* WO3 with an amorphous structure, one H2 molecule: rev-vdW-DF2 on r2SCAN+rVV10 geometries (remark: not checked against measurements; a learned potential made the glass; its cells are open ones, with large voids; in some cells a lower path may be missing, or the top is approximate, as no saddle converged) median Ea for permeation (highest transition state on the easiest route through the glass vs. the free gas, n = 3 cells) -0.06 eV
* amorphous phase of InGaZnO4 (270 K/ps quench), O atom (neighbours Zn at 2.00 Å (which has 4 O), In at 2.10 Å (6 O), In at 2.22 Å (6 O), In at 2.22 Å (6 O)), undefected host, quenched structure no. 6, broadening width 1 eV, energies corrected to reproduce the experimental peak in ZnO: LAK with a full core hole on r2SCAN geometries (remark: not checked against measurements; a learned potential made the glass) O K-edge absorption intensity at the top of peak 1 of 2 (as a cross section) 1.35 Mb, oxygen K-edge photoabsorption cross section at peak 2 of 2 0.78 Mb
* BN (space group F-43m), Mg on B's site next to a vacancy of N, charge -2: r²SCAN (remark: the ground state's spin is unsure) average net Bader charge of 4 boron atoms at a distance of 2.7 Å from the defect centre 2.20 e, net Bader charge of one nitrogen atom located 3.0 Å from the centre of the defect -2.23 e
* short-circuited Ir(110)/Pca2_1-Hf0.5Zr0.5O2(001)/Ir(110) heterostructure, single-domain ordered-alloy film of 8 cation layers, abrupt interfaces, fcc-Ir coherently strained to the film, cubic fluorite as the polarization reference: r2SCAN+rVV10 (remark: not checked against measurements) out-of-plane electric field Ez inside the film (negative if antiparallel to P) 2.0 MV/cm
* the gas-phase reaction Ru(cyclo[CHCHCHCHN])(EtCp) + Si(NH2)4 → Ru(cyclo[CHCHCHCHN])(NH2) + Si(NH2)3(cyclo[C(CH2CH3)CHCHCHCH]), second reactant: a molecular model of an amino group; surface modeled: silicon nitride: transition-state theory with Eckart tunneling on ωB97M-V//ωB97X-D3(BJ) (remark: not checked against measurements) log10(k∞/k_coll) at 100 °C -48.2, log10(k∞/k_coll) at 200 °C -37.8, log10(k∞/k_coll) at 300 °C -32.1, log10(k∞/k_coll) at 400 °C -28.3
* 4H-SiC (space group P6₃mc) with 1.56% of the C atoms replaced by Mg (7.6×10²⁰ cm⁻³), neutral dopants in a periodic cell, on a hexagonal site adjacent to 4 Si, pure-host r2SCAN lattice, site symmetry m, spin-orbit coupling excluded: LAK on r2SCAN geometries (remark: not checked against measurements; another form is close in energy, and other methods may prefer it) computed average position of the spin-majority impurity-derived gap band with respect to the valence band top 1.50 eV, computed E_min − E_VBM for the majority-spin impurity band in the gap 1.23 eV, computed upper edge of the majority-spin impurity band in the gap, measured from the valence band maximum 1.74 eV, in-gap impurity band filling (majority spin) 100 %, Mg character of the majority-spin in-gap impurity band 6 %, in-gap IB weight on the NN atoms of Mg (majority spin, ↑) 38 %
* ScAl (space group Pm-3m), Pd diffusing by the vacancy mechanism, Al-site substitutional–vacancy pair, vacancy also on the Al site: r²SCAN (remark: this method missed its lab check; the whole cell distorts, so it may depend on the cell's size; an upper bound) activation energy of diffusion at a fixed vacancy concentration 2.58 eV
* clean C54-TiSi2(001), F atom (in F4Ta; bonded to Ta, and to Ti of the surface; one of 2 alike) of reacted TaF5 (split into F4Ta (on Si and Ti) and F (on Ti)), adsorbate coverage of 0.64 per nm²: r2SCAN ΔSCF on r2SCAN+rVV10 geometries (remark: its lab check passed, but had no case like this; the thin slab distorts; the surface is metastable, as it has a lower form; other products may be lower) F 1s core-level binding energy relative to EF (calibrated against one experimental peak) 685.23 eV
* hafnium oxide (HfO2) (space group Pca21), C at the O position complexed with a H interstitial defect, charge +3, at a 3-fold site of O, C1 symmetry, local vibrational mode: the highest of 5, mainly a stretch of C-H: r²SCAN fractional contribution of the defect's hydrogen atom to the kinetic energy of the mode 0.93, fractional contribution of the defect's carbon atom to the kinetic energy of the mode 0.07
* 4H-silicon carbide (space group P63mc), Cl at the C position complexed with N at the C position, lowest formation energy configuration for each q: r²SCAN (remark: not checked against measurements) (+1/0) charge transition level above the VBM 2.12 eV, pressure dependence of the (+1/0) level above EV, d(ET − EV)/dP 6 meV/GPa, pressure coefficient of EC − ε(+1/0) -4 meV/GPa
* ceria (CeO2), Rh at the Ce position: HSE06 spectral width of the emission at T = 300 K (h⁺ capture, initial q = -1) 0.47 eV
* nickel monosilicide (NiSi) (space group Pnma), H_i-O_Ni defect pair (O off-center), MnP prototype, 96 atoms in the defect-free supercell: PBEsol on rescaled r2SCAN geometries (remark: not checked against measurements; may include binding to the vacancy beside O) E_bind for the most energetically favourable geometry found (positive if bound) 0.398 eV
* corundum (alumina), Ca at the Al position complexed with Ge at the Al position, charge -1, spin 1/2, about C3 symmetry, nucleus: Al with 6 O at 1.82 to 1.99 Å, 2.83 Å from the atom with the most spin, mean of 3 alike: r2SCAN on HSE06 geometries (remark: this charge is never the stable one; the isotropic part lacks core polarization) isotropic component of the aluminum-27 hyperfine interaction -4.05 MHz, ²⁷Al anisotropic hyperfine constant b (A∥ = a + 2b) 0.47 MHz
* conversion of surface-bound BH3 to surface-bound BH2 and one H adatom on Rh(111) with acac preadsorbed at an areal density of 1.9 nm⁻², 1.57 nm² cell, acac: acetylacetonate: RPBE//rev-vdW-DF2 energy barrier for the surface reaction from the adsorbed initial state 0.15 eV, reverse barrier height, Eb,rev, from products at infinite separation on the surface 0.26 eV
* initially bare Au(111), after adsorbing 20.6 F per nm², 0.87 nm² cell: r2SCAN+rVV10 (remark: a rebuilt layer, which a real surface needn't reach; from a provisional projection) avg. ICOHP (Au–Au back bonds, intact), before modification, surface Au binding 1 added F -0.66 eV, mean ICOHP of the intact Au–Au back bonds after modification, for surface Au bonded to 1 added F -0.73 eV
* CaTiO3 perovskite with 2 Nd on Ca sites and 1 calcium vacancy per 8 f.u., lowest-energy supercell configuration found, free of stress, orthorhombic Pmm2, pseudocubic cell edges a ≤ b ≤ c: LDA (remark: not checked against measurements; the perovskite cell's tilts and polarity may come from its cation order) mean interoctahedral B–X–B bond angle 154.6 degrees